First-principles data

A Zn atom (bonded to 4 O; 3.85 Å from the defect) at an O vacancy holding one H (charge +1; as H on metal; the missing O was bonded to 3 Ga; nearest metals Ga at 1.8 Å, Ga at 1.9 Å, Ga at 2.8 Å, Ga at 3.5 Å and Ga at 3.7 Å) in amorphous Ga-Zn oxide (Ga:Zn = 2:1) was studied in r2SCAN meta-GGA (remark: not checked against measurements; a learned potential made the glass; includes a lasting rearrangement of the glass; without the cell's charged background, about 0.2 eV higher per unit of positive charge; with the core hole its sign may differ), where its initial-state ΔBE(Zn 1s) vs. the Zn mean in the defect-free film equals 0.41 eV and its initial-state ΔBE(Zn 1s) vs. the same atom without the defect equals 0.14 eV.
Within HSE06 hybrid DFT, Au on Ga's site in wurtzite GaN (space group P63mc) (charge 0, spin 1, about Cs symmetry, nucleus: N with 3 Ga at 1.88 to 1.93 Å and 1 Au at 2.12 Å, 2.12 Å from the atom with the most spin, mean of 2 alike) (remark: the ground state is unsure) is found to have a N_p↑ − N_p↓ in the atom's PAW sphere of 0.111 electrons.
An aluminum antisite on the arsenic site (Al_As) in AlAs (net spin 2 μB at charge +2 and 3 μB at charge +1) was studied in r2SCAN + one-dimensional multiphonon theory with HSE06 coupling (remark: one charge is never the lowest (negative U); one charge would lose its carrier to a band; from an extrapolated curve; other routes probably dominate; such values missed their lab check badly, and real capture can be far faster), where its electron capture cross section by direct multiphonon emission at 300 K for the defect in charge state +2 equals 7e-23 cm².
perovskite-phase BaTiO3 with Y occupying 1 of the Ba sites and Al occupying 1 of the Ti sites in 8 formula units (one quasi-random cell, stress-free, space group Cm, pseudocubic axes a ≤ b ≤ c, single domain at 0 K and fixed strain) was studied in DFT (PBEsol) (remark: the same calculation in r2SCAN+rVV10 missed its lab check; the cell is polar, so this may be a frozen ferroelectric's response), where its smallest principal static dielectric constant ε_s,min equals 38.4, its middle eigenvalue of ε_static equals 124 and its maximum principal static relative permittivity equals 178.
A surface Si atom (bonded to F and 2 Si, and to O of the adsorbate; 1.4 Å below the adsorbate-free surface's top heavy atom; one of 3 alike) beside reacted RuO4 (split into O2Ru (on Si) and 2 × O (on Si)) on F-terminated Si(100)-(2×1) (one F per dimer atom) (coverage 0.85 per nm²) was studied in HSE06 ΔSCF on r2SCAN+rVV10 geometries (remark: its lab check passed, but had no case like this; other products may be lower), where its Si 2p3/2 core-level binding energy (CLBE, from the surface's pre-adsorption vacuum level, aligned to one measured peak) equals 107.62 eV and its Si 2p3/2 binding energy shift relative to the substrate peak equals 1.90 eV.
gaseous W(CF3)Cl5 (name: pentachloro(trifluoromethyl)tungsten) was studied in binary-encounter-Bethe (BEB) theory on G0W0 levels//ωB97X-D3(BJ) (remark: not checked against measurements), where its electron-impact ionization rate constant (Maxwellian EEDF, T_e = 2 eV) equals 3.7e-16 m³/s, its electron-impact ionization rate constant (Maxwellian EEDF, T_e = 3 eV) equals 3.8e-15 m³/s, its electron-impact ionization rate constant (Maxwellian EEDF, T_e = 5 eV) equals 2.8e-14 m³/s and its electron-impact ionization rate constant (Maxwellian EEDF, T_e = 10 eV) equals 1.6e-13 m³/s.
A chlorine-for-selenium substitution adjacent to the hydrogen interstitial (Cl_Se–H_i) in 2H-WSe2 (space group P6_3/mmc) (2H polytype, at the measured lattice, charge 0, Cs symmetry, local vibrational mode: the highest of 3, mainly a stretch of W-H) was studied in HSE06 hybrid DFT, where its harmonic wavenumber equals 2394 cm-1.
Within r2SCAN meta-GGA, Ru at the Σ7(321)[-111] symmetric tilt GB in fcc Cu (substituting for Cu, 4.18 solute atoms per nm²) is found to have a smallest distance between an ruthenium atom and any copper atom of 2.52 angstrom, a Bader-analysis charge state of the ruthenium solute (negative = electrons gained) of -0.10 e and a segregation-induced normal expansion of the grain boundary, relative to the undecorated boundary of 0.00 angstrom.
An O atom (bonded to 1 Ga and 3 Zn at 1.93 to 2.07 Å) in amorphous oxide of Ga and Zn in the atomic ratio 1:5 (defect-free, quenched sample 3) was studied in LAK on r2SCAN geometries (remark: such values missed their lab check; a learned potential made the glass), where its ¹⁷O C_Q equals -2.38 MHz.
SiHBr adsorbed on Si-terminated Mo5Si3(110) was studied in optB88-vdW//rev-vdW-DF2 (remark: the same calculation in rev-vdW-DF2 missed its lab check), where its E_f [SiH4(g)/HBr(g)/H2(g) reference] equals -1.84 eV.
Within r2SCAN meta-GGA, interstitial O next to a vacancy of Al in Al4Ca (space group I4/mmm) (vacancy on the 4d Al site) is found to have a ΔV_rel, 180-site supercell of -15.3 Å³, a d_min(defect–Al) of 1.80 angstrom and a separation between the O defect and the vacancy center of 1.74 angstrom.
Within r2SCAN ΔSCF on HSE06 geometries, an O atom (bonded to 1 Si at 1.66 Å and 2 Hf at 2.01 to 2.36 Å; 5.2 Å from the defect's centre; 1.1 Å into the amorphous HfO2 from the interface) at an O vacancy with added H (charge +3; 0.9 Å into the amorphous HfO2 from the interface) in a stack of amorphous HfO2 on amorphous SiO2 (remark: atoms' shifts narrowly missed their lab check; one small model of the interface; includes a wider rearrangement of the stack; atoms move off their sites; the passivant doesn't stay bonded at the defect) is found to have an O 1s BE shift vs. the same atom without the defect of 1.26 eV.